Computed values

crystal; case; functional; remark; log10 uptake rate on Ru(0001) minus log10 uptake rate on Si3N4 at 150 °C; log10 uptake rate on Ru(0001) minus log10 uptake rate on Si3N4 at 250 °C; log10 uptake rate on Ru(0001) minus log10 uptake rate on Si3N4 at 350 °C
adsorbate-free Ru(0001) against non-crystalline Si3N4 with 4.3 NH2 and 4.3 NH per square nanometre; "initial uptake of bis(ethylcyclopentadienyl)ruthenium after the inhibitor diethyl sulfide (100 Pa; a layer with a one-molecule gap in each cell wherever it stays), precursor at 10 Pa"; transition-state theory on r2SCAN+rVV10 (no better than guessing on published processes); "this method missed its lab check on sticking probabilities; first steps on ideal surfaces, not a film's selectivity; one patch of a glass that a learned potential made; the slab has a lower form; this approach missed its lab check on selectivity; uptake on Ru(0001) is rough; uptake on Si3N4 is rough"; 24.2; 20.5; 17.6